Computed values

## water-induced splitting of the Si–N linkage of SiF₃-N(SiH₃)₂ (a molecular model of silicon nitride) in aqueous media, 6 further explicit waters, in pure water, associative path
ωB97M-V/C-PCM//B3LYP-D4 results
remark: this method missed its lab check
ΔG‡ of TS4 (Si–N bond scission) measured from the separated reactants at 25 °C: 14.4 kJ mol⁻¹
Gibbs free energy of the product complex relative to the separated reactants at 25 °C: -9.5 kJ mol⁻¹

## the aqueous cleavage of the Zr-O bond of Zr(OH)3-OZr(OH)3 (a cluster model of ZrO2) by HO2⁻ (keeping its O-O bond), 3 further explicit waters, etchant at 1 mol/L, a path on which the metal first binds the new group
LC-ωPBE-D3(BJ)/SMD//B3LYP-D4 results
remark: this method missed its lab check; includes the metal's uptake of water; the metal may hold too few waters; forms with a further bridge, which can be much lower, were left out
ΔG‡ of TS4 (Zr–O bond scission) measured from the separated reactants at 25 °C: -91.7 kJ mol⁻¹
Gibbs free energy of the product complex relative to the separated reactants at 25 °C: -102.0 kJ mol⁻¹

## silicon nitride wet-etch step in which water, aided by NH₃, cleaves the Si-N bond of the model cluster Si(NH₂)(OH)₂-NHSiH₃ in aqueous solution, 3 further explicit waters, etchant at 1 mol/L, associative path
ωB97M-V/SMD//B3LYP-D4 results
remark: this method missed its lab check
fourth transition-state free energy with respect to infinitely separated reactants (hydrogen transfer, 25 °C): 35.6 kJ mol⁻¹
Gibbs free energy of the fourth intermediate (adduct) relative to the separated reactants at 25 °C: 20.3 kJ mol⁻¹
Gibbs free energy of the product complex relative to the separated reactants at 25 °C: -3.0 kJ mol⁻¹

## cleavage of Hf–O in Hf(OH)₃–OZr(OH)₃ by H₂O₂ (aq., O–O intact), doped or mixed HfO₂ cluster model, 3 further explicit waters, etchant at 1 mol/L, a path on which the metal first binds the new group
LC-ωPBE-D3(BJ)/SMD//B3LYP-D4 results
remark: this method missed its lab check; includes the metal's uptake of water; the metal may hold too few waters; forms with a further bridge, which can be much lower, were left out
ΔG‡ of TS4 measured from the separated reactants at 25 °C (Hf–O scission and H transfer): -49.3 kJ mol⁻¹
Gibbs free energy of the product complex relative to the separated reactants at 25 °C: -71.3 kJ mol⁻¹

## H₃PO₄-mediated Si–N bond breaking with H₃O⁺ participation in the Si(NH₂)₂(OH)-N(SiH₃)₂ cluster model of SiN_x in aqueous media, 3 further explicit waters, etchant at 1 mol/L, its parts already together, associative path
LC-ωPBE-D3(BJ)/SMD//B3LYP-D4 results
remark: this method missed its lab check
fourth transition-state free energy with respect to infinitely separated reactants (hydrogen transfer, 25 °C): -46.9 kJ mol⁻¹
Gibbs free energy of the fourth intermediate (adduct) relative to the separated reactants at 25 °C: -84.5 kJ mol⁻¹
relative Gibbs energy of transition state 5 (Si–N scission, 25 °C, separated reactants = 0): -60.8 kJ mol⁻¹
Gibbs free energy of the product complex relative to the separated reactants at 25 °C: -117.7 kJ mol⁻¹

## H₂O₂ cleavage of the Si–N bond in Si(NH₂)₃–N(SiH₃)₂ (Si3N4 cluster model) in aqueous solution, without O–O bond scission, 3 further explicit waters, etchant at 1 mol/L, associative path
LC-ωPBE-D3(BJ)/SMD//B3LYP-D4 results
remark: this method missed its lab check; no saddle was found, so a constrained structure stands in for it
ΔG‡ of TS4 (Si–N bond scission) measured from the separated reactants at 25 °C: 56.8 kJ mol⁻¹

## aqueous-phase rupture of the Si–O linkage by the OH⁻ ion in aluminum silicate modeled as the cluster SiF₃-OAl(OH)₂(H₂O), 3 further explicit waters, etchant at 1 mol/L, associative path
ωB97M-V/C-PCM//B3LYP-D4 results
remark: this method missed its lab check; no saddle was found, so a constrained structure stands in for it; includes the metal's uptake of water; the metal may hold too few waters; forms with a further bridge, which can be much lower, were left out
ΔG‡ of TS4 (Si–O bond scission) measured from the separated reactants at 25 °C: -56.2 kJ mol⁻¹

## cleavage of the Ta–O bond by H₂O₂ (O–O bond retained) in water for the TaO(OH)₂-OTaO(OH)₂ cluster model of Ta₂O₅, 3 further explicit waters, etchant at 1 mol/L, a path on which the metal first binds the new group
ωB97M-V/C-PCM//B3LYP-D4 results
remark: this method missed its lab check; includes the metal's uptake of water; the metal may hold too few waters; forms with a further bridge, which can be much lower, were left out
ΔG‡ of TS4 measured from the separated reactants at 25 °C (Ta–O scission and H transfer): -89.2 kJ mol⁻¹
Gibbs free energy of the product complex relative to the separated reactants at 25 °C: -109.9 kJ mol⁻¹